{"compound": "HfSiC2", "space_group": "Pmc2_1", "method": "PBEsol", "heat of formation [eV per atom]": -0.16}
{"compound": "VW2MoSi8", "space_group": "Cmmm", "method": "r²SCAN", "heat of formation [eV per atom]": -0.38}
{"compound": "RbMg4P2Bi", "space_group": "P4/mmm", "method": "r²SCAN", "heat of formation [eV per atom]": -0.62}
{"compound": "Be2CdZn2S5", "space_group": "R3m", "method": "SevenNet-l3i5 (machine-learned potential)", "heat of formation [eV per atom]": -0.80}